DFT results

Formula; Space group; Theory; Magnetization M [Bohr magnetons per atom]
Au2GaAl3 intermetallic; #122; r²SCAN; 0.0